CrNi (space group No. 123) / DFT-r2SCAN / volume per atom: 11.7 A^3/atom
La₆Sb₄O₁₂Se₃ (space group No. 227) / r2SCAN shifted to the HSE06 gap / coefficient of direct absorption for 589 nm light: 2.7 per μm / ideal PCE at 0.5 μm absorber thickness (direct transitions only): 20.7 %
C₁₅H₉F₃O₂ (space group No. 4) / r2SCAN+rVV10 shifted to the HSE06 gap / static index of refraction (electronic only): 1.77 / electronic contribution to the dielectric constant: 3.12 / refractive index at 589 nm: 1.83 / Δn (long-wavelength limit): 0.269 / refractive-index anisotropy at 589 nm: 0.312 / Abbe coefficient: 17
podlesnoite (BaCa₂(CO₃)₂F₂) / DFT-r2SCAN / effective electron mass in the b direction: 1.1 m_e / effective electron mass in the c direction: 1.3 m_e / electron effective mass along a: 12 m_e
NaCeBr₄ (space group No. 12) / r2SCAN+rVV10 / average Bader charge of Na: 0.88 e / average Bader charge of Ce: 1.97 e / average Bader charge of Br: -0.71 e
Sr₂ThF₈ (space group No. 139) / DFT-r2SCAN / calculated lowest direct energy gap with spin–orbit effects: 7.65 eV
TaNb6Rh2 (space group C2/m) / DFT-r2SCAN / imaginary part of the dielectric constant due to interband transitions at 0.5 eV: 156 / imaginary part of the dielectric constant due to interband transitions at 0.75 eV: 98 / imaginary part of the dielectric constant due to interband transitions at 1 eV: 67 / imaginary part of the dielectric constant due to interband transitions at 1.25 eV: 55 / imaginary part of the dielectric constant due to interband transitions at 1.5 eV: 48 / imaginary part of the dielectric constant due to interband transitions at 2 eV: 30
Ti₆IrCu (space group No. 139) / DFT-r2SCAN / L* (CIELAB colour): 79 / CIE 1976 a* coordinate: 2 / b* value: 4 / chroma C*: 4
Ba₂Mg₄GeSi₃ (space group No. 115) / DFT-r2SCAN / average interband ε₂ between 800 and 2500 nm: 8.6
Co₄Sb₃As (space group No. 25) / DFT-r2SCAN / Co-3d N(E_F) per eV per Co atom: 0.67 / Sb-5s N(E_F) per eV per Sb atom: 0.023 / Sb-5p N(E_F) per eV per Sb atom: 0.23 / As-4s N(E_F) per eV per As atom: 0.023 / As-4p N(E_F) per eV per As atom: 0.25
Y3Au (space group Pnma) / DFT-r2SCAN / net spin moment μ_S from a spin-orbit calculation: 0.58 μB per formula unit
LaRh₃C (space group No. 221) / DFT-r2SCAN / spectral reflectance R(λ) at 450 nm: 40 % / spectral reflectance R(λ) at 550 nm: 53 % / spectral reflectance R(λ) at 633 nm: 51 % / spectral reflectance R(λ) at 650 nm: 51 %
Bi₅CuS₈ (space group No. 216) / r2SCAN+rVV10 / bulk modulus K: 62 GPa
Ag₅AuTe₆ (space group No. 12) / r2SCAN+rVV10 / imaginary part of the dielectric constant due to interband transitions at 0.5 eV: 105 / imaginary part of the dielectric constant due to interband transitions at 0.75 eV: 48 / imaginary part of the dielectric constant due to interband transitions at 1 eV: 22 / imaginary part of the dielectric constant due to interband transitions at 1.25 eV: 11 / imaginary part of the dielectric constant due to interband transitions at 1.5 eV: 6.2 / imaginary part of the dielectric constant due to interband transitions at 2 eV: 2.8
Cs₃YF₆ (space group No. 14) / DFT-HSE06 / calculated smallest valence-to-conduction band separation at the same k-point: 8.35 eV / calculated electronic band gap E_g with SOC included: 8.30 eV
MgTa2S4 (space group Imm2) / r2SCAN shifted to the HSE06 gap / calculated offset of the absorption onset above the band gap: 1.29 eV / absorption threshold for vertical transitions at α = 10 μm⁻¹: 1.95 eV / coefficient of direct absorption for 589 nm light: 32 per μm / ideal PCE at 0.5 μm absorber thickness (direct transitions only): 4.6 %
TiNbMnRh (space group P4mm) / DFT-r2SCAN (remark: metallic, and in good metals electrons carry most of the heat) / Pugh ratio (K/G): 1.99 / P-wave velocity V_P: 5.60 km s⁻¹ / S-wave velocity V_S: 3.07 km s⁻¹ / mean acoustic wave velocity: 3.43 km s⁻¹ / Debye temperature: 411 K / minimum lattice thermal conductivity κ_min: 1.1 W/mK
La6As3P2Se (space group C2/m) / r2SCAN+rVV10 / arsenic 4p band centre (filled states only, Fermi level at zero): -2.19 eV / P 3p electron count per atom (filled states): 3.9 / phosphorus 3p band centre (filled states only, Fermi level at zero): -2.27 eV / Se 4p electron count per atom (filled states): 4.5 / selenium 4p band centre (filled states only, Fermi level at zero): -3.98 eV
CuAu₅Si (space group No. 123) / DFT-r2SCAN / EFG tensor eigenvalue V_zz for Cu: 0.54 ×10²¹ V/m² / Cu quadrupolar asymmetry parameter η_Q: 0.00 / magnitude of e²qQ/h at the Cu site: 2.86 MHz / position of the highest-frequency peak in the copper NQR spectrum: 1.43 MHz / EFG tensor eigenvalue V_zz for Si: 1.77 ×10²¹ V/m² / Si quadrupolar asymmetry parameter η_Q: 0.00
Ba2La2CoW2O12 (space group R-3m) / r2SCAN+U / valence band effective density of states N_v at 300 K: 3.8e+20 cm^-3 / VB1–VB2 splitting in the spin channel of the VBM: 0.13 eV / energy distance to the opposite-spin VBM: 0.33 eV
RbAcTe₂O₈ (space group No. 12) / DFT-r2SCAN / volume per atom: 15.8 A^3/atom
KPuO2 (space group P63/mmc) / DFT-r2SCAN / size of the spin moment per plutonium atom with spin-orbit interaction included: 4.23 μB / net spin moment μ_S from a spin-orbit calculation: 4.85 μB per formula unit
CaHf₂WO₈ (space group No. 65) / DFT-r2SCAN / W–O nearest-neighbor distance: 1.90 Å / Hf–O nearest-neighbor distance: 2.02 Å / Ca–O nearest-neighbor distance: 2.20 Å
Y₃Co₂Ge₃ (space group No. 63) / DFT-r2SCAN / bulk modulus K: 98 GPa
RbAg₂AsCl₈ (space group No. 2) / DFT-HSE06 / calculated E_g: 0.16 eV
TiTaN (space group P4/mmm) / DFT-r2SCAN / ρ × λ (worst axis): 16.4 ×10⁻¹⁶ Ω m²
Rb₃SiPo₃ (space group No. 12) / r2SCAN+rVV10 / ΔH_f: -0.79 eV per atom
double perovskite Ca₂GaTaO₆ / DFT-r2SCAN / Ga 4s electron count per atom (filled states): 0.5 / barycentre of the filled part of the Ga 4s band referenced to the valence band edge E_v: -5.80 eV / Ga 4p electron count per atom (filled states): 0.7 / barycentre of the filled part of the Ga 4p band referenced to the valence band edge E_v: -3.59 eV / Ta 5d electron count per atom (filled states): 2.4 / barycentre of the filled part of the Ta 5d band referenced to the valence band edge E_v: -3.26 eV
NaMoO(P₂O₇) (space group No. 19) / r2SCAN+U / EFG tensor eigenvalue V_zz for Na: 0.81 ×10²¹ V/m² / Na quadrupolar asymmetry parameter η_Q: 0.82 / magnitude of e²qQ/h at the Na site: 2.03 MHz / position of the highest-frequency peak in the sodium NQR spectrum: 1.12 MHz / EFG tensor eigenvalue V_zz for Mo: -0.78 ×10²¹ V/m² / Mo quadrupolar asymmetry parameter η_Q: 0.88
Ag3MoI2Br6 (space group C2/m) / r2SCAN+U+rVV10 / magnetic moment: 0.12 Bohr magnetons per atom
ZrTiInAl (space group No. 99) / DFT-r2SCAN / L* (CIELAB colour): 74 / CIE 1976 a* coordinate: 1 / b* value: 0.00 / chroma C*: 1
Cs₂ReF₇ (space group No. 15) / r2SCAN shifted to the HSE06 gap / 589 nm refractive index along an indicatrix axis inclined at 4° to a: 1.55 / index of refraction for b-polarized light (589 nm): 1.59 / principal refractive index at 589 nm (axis nearly normal to the ab plane): 1.59